| compound | space group | experiment | functional | result |
|---|---|---|---|---|
| ZnInCrS4 (zinc indium chromium sulfide) | Imma | - | r²SCAN shifted to the HSE06 gap | n∞ 2.61; optical permittivity ε_opt 6.81; optical constant n at 589 nm 2.81; birefringence in the long-wavelength limit 0.035; birefringence (λ = 589 nm) 0.038; energy at which direct absorption first reaches 1 per micrometre 2.83 eV |
| In(NO3)3·5H2O | C2/c | - | r²SCAN+rVV10 shifted to the HSE06 gap | n∞ 1.59; optical permittivity ε_opt 2.52; optical constant n at 589 nm 1.61; birefringence in the long-wavelength limit 0.077; birefringence (λ = 589 nm) 0.083; Abbe number (νd) 47 |
| Na2NiGaO4 (sodium nickel gallium oxide) | P2/m | - | r²SCAN+U shifted to the HSE06 gap | n∞ 2.12; optical permittivity ε_opt 4.51; optical constant n at 589 nm 2.67; birefringence in the long-wavelength limit 0.390; birefringence (λ = 589 nm) 1.148; energy at which direct absorption first reaches 1 per micrometre 2.15 eV |
| Ag2PdBr2Cl2 | Cmce | - | r²SCAN+rVV10 shifted to the HSE06 gap | n∞ 2.23; optical permittivity ε_opt 4.95; optical constant n at 589 nm 2.46; birefringence in the long-wavelength limit 0.080; birefringence (λ = 589 nm) 0.134; energy at which direct absorption first reaches 1 per micrometre 2.20 eV |
| Mn(SeO3)2 | P21/c | - | r²SCAN+U shifted to the HSE06 gap | n∞ 2.10; optical permittivity ε_opt 4.42; optical constant n at 589 nm 2.20; birefringence in the long-wavelength limit 0.128; birefringence (λ = 589 nm) 0.151; Abbe number (νd) 14 |
| ordered Cs1.5Rb0.5KAs | P3m1 | - | r²SCAN+rVV10 shifted to the HSE06 gap | n∞ 2.61; optical permittivity ε_opt 6.83; optical constant n at 589 nm 2.43; birefringence in the long-wavelength limit 0.076; birefringence (λ = 589 nm) 0.618; energy at which direct absorption first reaches 1 per micrometre 1.01 eV |
| MnSiO3 | I41/a | MnSiO3 (rhodonite, P-1): refractive index = 1.733 (at 589 nm), size of the birefringence = 0.011 (single crystal, at 589 nm) | r²SCAN+U shifted to the HSE06 gap | n∞ 1.80; optical permittivity ε_opt 3.23; optical constant n at 589 nm 1.82; birefringence in the long-wavelength limit 0.000; birefringence (λ = 589 nm) 0.000; Abbe number (νd) 57 |
| Cu2MgTiS4 (copper magnesium titanium sulfide) | I-42m | - | r²SCAN shifted to the HSE06 gap | n∞ 2.76; optical permittivity ε_opt 7.61; optical constant n at 589 nm 3.33; birefringence in the long-wavelength limit 0.241; birefringence (λ = 589 nm) 0.523; energy at which direct absorption first reaches 1 per micrometre 2.04 eV |
| Ag3I2Cl | P3m1 | - | r²SCAN+rVV10 shifted to the HSE06 gap | n∞ 2.08; optical permittivity ε_opt 4.35; optical constant n at 589 nm 2.23; birefringence in the long-wavelength limit 0.011; birefringence (λ = 589 nm) 0.016; energy at which direct absorption first reaches 1 per micrometre 2.21 eV |
| RaN (radium nitride) | C2/m | - | r²SCAN+rVV10 shifted to the HSE06 gap | n∞ 2.96; optical permittivity ε_opt 8.75; optical constant n at 589 nm 3.04; birefringence in the long-wavelength limit 0.324; birefringence (λ = 589 nm) 0.723; energy at which direct absorption first reaches 1 per micrometre 1.15 eV |
| CaCdCl4 | P2/m | - | r²SCAN+rVV10 shifted to the HSE06 gap | n∞ 1.76; optical permittivity ε_opt 3.09; optical constant n at 589 nm 1.78; birefringence in the long-wavelength limit 0.045; birefringence (λ = 589 nm) 0.048; Abbe number (νd) 40 |
| Sr3Se2S | P-3m1 | - | r²SCAN+rVV10 shifted to the HSE06 gap | n∞ 2.14; optical permittivity ε_opt 4.58; optical constant n at 589 nm 2.23; birefringence in the long-wavelength limit 0.002; birefringence (λ = 589 nm) 0.001; Abbe number (νd) 16 |
| PtSO4 | C2/c | - | r²SCAN shifted to the HSE06 gap | n∞ 1.86; optical permittivity ε_opt 3.44; optical constant n at 589 nm 1.90; birefringence in the long-wavelength limit 0.102; birefringence (λ = 589 nm) 0.117; Abbe number (νd) 26 |
| C16H12N2O4PbS | P-1 | - | r²SCAN+rVV10 shifted to the HSE06 gap | n∞ 1.91; optical permittivity ε_opt 3.67; optical constant n at 589 nm 1.99; birefringence in the long-wavelength limit 0.413; birefringence (λ = 589 nm) 0.489; Abbe number (νd) 16 |
| BaCuP2O7 | P-1 | - | r²SCAN shifted to the HSE06 gap | n∞ 1.68; optical permittivity ε_opt 2.81; optical constant n at 589 nm 1.69; birefringence in the long-wavelength limit 0.097; birefringence (λ = 589 nm) 0.113; Abbe number (νd) 51 |
| Bi4V2O11 (bismuth vanadium oxide) | C2 | Bi2VO5.5 (alloy): refractive index = 2.42 (visible range, exact wavelength not stated; sol-gel film annealed at 650 C, spectroscopic ellipsometry) | r²SCAN shifted to the HSE06 gap | n∞ 2.41; optical permittivity ε_opt 5.80; optical constant n at 589 nm 2.53; birefringence in the long-wavelength limit 0.092; birefringence (λ = 589 nm) 0.120; energy at which direct absorption first reaches 1 per micrometre 3.01 eV |